PBEsol run on ordered Hf0.25Ti0.75Ir (Imm2, orthorhombic) finished: density of electronic states g(E) within roughly 0.4 eV on either side of the Fermi level = 0.751 states/eV per atom, VRH shear modulus G = 74.98 GPa, Young's modulus (Voigt–Reuss–Hill average) = 203.4 GPa, Γ-point frequency of the computational cell's topmost phonon branch = 279.5 cm^-1, enthalpy of mixing ΔH_mix from the Cmmm end members TiIr and HfIr = 26.62 meV per atom, Poisson's ratio (Voigt–Reuss–Hill average) = 0.356
PBEsol run on AlB2-type scandium diboride finished: density of electronic states g(E) within roughly 0.4 eV on either side of the Fermi level = 0.295 states/eV per atom, direction-averaged Drude plasma frequency = 5.684 eV, basal-plane Drude plasma energy ħω_p = 5.814 eV, ħω_p,c = 5.413 eV, direction-averaged resistivity scaling figure of merit (ρ_0λ) = 9.611 10⁻¹⁶ Ω m², ρ_0λ within the basal plane = 9.089 10⁻¹⁶ Ω m²
optB88-vdW run on MnNiO2 (Cmmm, orthorhombic) finished: density of electronic states g(E) within roughly 0.4 eV on either side of the Fermi level = 0.580 states/eV per atom, degree of spin polarisation around E_F = 16.08 %, largest on-site spin moment = 3.999 μB
WC run on Ag3Pt5 (Amm2, orthorhombic) finished: density of electronic states g(E) within roughly 0.4 eV on either side of the Fermi level = 0.852 states/eV per atom
PBEsol run on Mg2CoAl3 (P63/mmc, hexagonal) finished: density of electronic states g(E) within roughly 0.4 eV on either side of the Fermi level = 0.505 states/eV per atom, VRH shear modulus G = 52.70 GPa, Young's modulus (Voigt–Reuss–Hill average) = 132.0 GPa, elastic constant C11 = 148.9 GPa, elastic constant C12 = 61.15 GPa, elastic constant C13 = 49.26 GPa
HISS run on ZrCo2Al (I4/mmm, tetragonal) finished: density of electronic states g(E) within roughly 0.4 eV on either side of the Fermi level = 0.338 states/eV per atom, degree of spin polarisation around E_F = -28.01 %, largest on-site spin moment = 1.829 μB
r2SCAN run on Ti3TaNb2Mo3Al3 (Cmm2, orthorhombic) finished: density of electronic states g(E) within roughly 0.4 eV on either side of the Fermi level = 0.525 states/eV per atom, Γ-point frequency of the computational cell's topmost phonon branch = 329.1 cm^-1, enthalpy of mixing ΔH_mix from the P4mm end members TiNbMoAl and TiTaMoAl = 0.395 meV per atom
TM run on Ni3Sn (I4/mmm, tetragonal) finished: density of electronic states g(E) within roughly 0.4 eV on either side of the Fermi level = 0.938 states/eV per atom